Simulation summary

Y2Sc3AlN6 [Pm] by HSE06 → calculated largest eigenvalue gap in the neighborhood of the Fermi level 1.104 eV, calculated highest occupied to lowest unoccupied eigenvalue gap 1.104 eV
A-site-ordered perovskite AgCu3V4O12, neutral silver antisite on the vanadium site, 40-site supercell, all Δμ = 0 relative to the elemental phases by r²SCAN → formation enthalpy 8.16 eV
CaBi [P4/mmm, tetragonal] by PBEsol → heat of formation -0.77 eV per atom
CrMnCoSi [F-43m, cubic], neutral chromium antisite on the cobalt site, 32-site supercell, all Δμ = 0 relative to the elemental phases by SevenNet-l3i5 (machine-learned potential) → formation enthalpy 0.46 eV
MgYRh2SnSi [C2/m] by r²SCAN → volumetric mass density 7.026 g cm⁻³, mean nearest-neighbour distance 2.590 Å, lattice parameter along the a axis 15.41 Å, unit cell dimension b 4.267 Å, unit cell dimension c 7.566 Å, cell angle beta (conventional cell) 117.7 °
Rb2PdF2Cl2 [Cmmm, orthorhombic], neutral palladium interstitial, 28-atom simulation cell by HISS (remark: doubtful: the run may have ended in a false, metastable or unconverged electronic or spin state) → calculated largest eigenvalue gap in the neighborhood of the Fermi level 0.894 eV, calculated highest occupied to lowest unoccupied eigenvalue gap 0.000 eV, net spin magnetisation per cell 2 μB, maximum spin magnetic moment on a single atom 0.754 μB
CdSnWO6(100) surface [P42nm, tetragonal], film 9.7 angstroms in thickness by r²SCAN → E_vac − E_CBM 5.17 eV
LaAg2Si2 [I4/mmm], (100) surface, 6.4 Å film by r2SCAN+D3(BJ)+SOC (remark: doubtful) → DOS near E_F (about ±0.2 eV) 0.441 states/eV per atom
YNiO3 [Pnma, orthorhombic], palladium-on-yttrium substitution, site fraction 1/8 by r2SCAN+rVV10 → net spin magnetisation per cell 9 μB
Cs2SrCdAs2 [P-4m2], Ge substituting for As, 1 in 16 by r2SCAN+rVV10 → net spin magnetisation per cell 1 μB, maximum spin magnetic moment on a single atom 0.484 μB
Mn3Al10 [P63/mmc], As substituting for Al (12-fold site), 1 in 20 by rVV10 → DOS near E_F (about ±0.4 eV) 0.600 states/eV per atom, net spin magnetisation per cell 0.005 μB, maximum spin magnetic moment on a single atom 0.001 μB
TiMnO4 [Cccm, orthorhombic], neutral hydrogen at an interstitial site, 36-site supercell, all Δμ = 0 relative to the elemental phases by r²SCAN → formation enthalpy 1.91 eV
Co2AgCu3 [P3m1, trigonal], nickel-on-copper substitution (next to 3 Ag and 9 Cu), dopant: Ni, 16.7% by r²SCAN → DOS near E_F (about ±0.4 eV) 0.563 states/eV per atom, maximum spin magnetic moment on a single atom 1.952 μB
RaCoO6At [P312, trigonal] by PBEsol → average electron effective mass 1.40 mₑ
In2B2As3Sb(010) surface [Cm, monoclinic], film 9.3 angstroms in thickness by r²SCAN → ionisation energy 4.73 eV
NbTe3 [Cmcm, orthorhombic] by HSE06+D3(BJ) → calculated band gap 0.00 eV
Nb4Mo, (110) surface slab, ≈10-Å-thick layer, film plane {310} in the underlying cubic frame, outermost Nb exchanged for Ni by PBEsol → work function 4.28 eV
Hf2Ni2Sn(100) surface [P42/mnm, tetragonal], film 14.0 angstroms in thickness by PBEsol → work function 3.90 eV
Ti3Au5 [P4/mmm, tetragonal] by r²SCAN → heat of formation -0.46 eV per atom
VMn2Co [Fm-3m], (110) surface, 8.0 Å film by r²SCAN (remark: doubtful) → specific surface energy 2.14 J m⁻²
Ga4PAs3 [Cm, monoclinic], neutral arsenic antisite on the phosphorus site (site 1 of 2), 32-atom simulation cell by r²SCAN → average outward breathing displacement of the defect's nearest neighbours 0.055 Å, displacement d_max of the most displaced host atom 0.071 Å
Cd5ZnS5Te [P3m1, trigonal], indium-on-cadmium substitution (site 1 of 5), site fraction 1/20 by HSE06 → energy of substitution 1.18 eV
NiCu3 [Pm-3m] by EAM (force field) → atomic volume 11.6 Å^3/atom
TaW4Mo4 [I4/mmm], (100) surface, 14.2 Å film by HSE12s → calculated band gap 0.00 eV
Ca2AgAl7 [P4mm, tetragonal], neutral silver vacancy defect, 40-atom simulation cell by HISS → DOS near E_F (about ±0.4 eV) 0.205 states/eV per atom
Ge2Si3 [I-4m2, tetragonal], tin-on-silicon substitution (site 2 of 3), site fraction 1/18 by r²SCAN → lattice parameter along the a axis 3.936 Å, unit cell dimension c 27.82 Å, ⟨d_NN⟩ (dopant site, 4-fold coordination) 2.550 Å, change in average atomic volume 2.059 %
LiNbO3-type ZnSnO3 [R3c, rhombohedral], molybdenum-on-tin substitution, site fraction 1/8 by r²SCAN (remark: doubtful: two programs disagree under PBEsol) → maximum spin magnetic moment on a single atom 1.656 μB
KBO2 [R-3c, rhombohedral], neutral boron vacancy defect, 48-atom simulation cell by HSEsol → calculated largest eigenvalue gap in the neighborhood of the Fermi level 2.945 eV, calculated highest occupied to lowest unoccupied eigenvalue gap 2.945 eV, net spin magnetisation per cell 1 μB, maximum spin magnetic moment on a single atom 0.487 μB
Ba3Zn4Ge2(110) surface [C2/m, monoclinic], film 4.1 angstroms in thickness by r²SCAN → calculated band gap 0.00 eV
Ti2CrCN2 [I4mm, tetragonal], neutral chromium vacancy defect, 30-atom simulation cell by r²SCAN (remark: not the ground state) → average outward breathing displacement of the defect's nearest neighbours 0.112 Å, displacement d_max of the most displaced host atom 0.140 Å
Li2PbGeS3Se(010) surface [Cm, monoclinic], film 13.8 angstroms in thickness by r²SCAN (remark: doubtful: it includes the strain energy of another functional's geometry) → specific surface energy 0.40 J m⁻²
NaBaIrH6 [F-43m, cubic], ruthenium-on-iridium substitution, site fraction 1/4 by LAK → net spin magnetisation per cell 1 μB, maximum spin magnetic moment on a single atom 1.005 μB